First-principles data

the aqueous cleavage of the Si-N bond of SiF2-NH in the ring SiF2NH(SiH2NH) (a cluster model of silicon nitride) by HF, 3 further explicit waters, etchant at 1 mol/L, a second alternative to the lowest path found, associative path by LC-ωPBE-D3(BJ)/SMD//B3LYP-D4 (remark: this method missed its lab check; ωB97M-V's Si-N barriers are far below those from measured etch rates) → overall free-energy barrier ΔG‡ (25 °C, largest climb from the reactants or any earlier minimum) 57.7 kJ mol⁻¹
acidic Si–O hydrolysis (cluster: Si(OSiH3)(OH)2-OSiH3, model for: SiO2, etchant: aq. H3O⁺), 6 further explicit waters, etchant at 1 mol/L, an alternative to the lowest path found, associative path by r2SCAN-D4/SMD//B3LYP-D4 (remark: this method missed its lab check; probably too high, as the hydronium must stay beside the bond) → overall free-energy barrier ΔG‡ (25 °C, largest climb from the reactants or any earlier minimum) 75.9 kJ mol⁻¹
the aqueous cleavage of the Si-N bond of Si(CH2SiH3)(OH)2-NHSiH3 (a cluster model of SiCN) by HF with HCl, 3 further explicit waters, etchant at 1 mol/L, its parts already together, associative path by PBE0-D3(BJ)/SMD//B3LYP-D4 (remark: this method missed its lab check; ωB97M-V's Si-N barriers are far below those from measured etch rates) → overall free-energy barrier ΔG‡ (25 °C, largest climb from the reactants or any earlier minimum) 32.0 kJ mol⁻¹, log10 of the reaction rate per bond in 1/s from the Eyring equation at 25 °C with the preassociated etchant complex at 1 M 7.2
breaking of the Si–O bond (Si(OH)2-O in ring Si(OH)2O(SiH2O)4, cluster model of SiO2) by H3PO4 and H3O⁺ in aqueous solution, 3 further explicit waters, etchant at 1 mol/L, its parts already together, an alternative to the lowest path found, associative path by ωB97M-V/SMD//B3LYP-D4 (remark: this method missed its lab check; the vibrations don't confirm a saddle) → overall free-energy barrier ΔG‡ (25 °C, largest climb from the reactants or any earlier minimum) 78.5 kJ mol⁻¹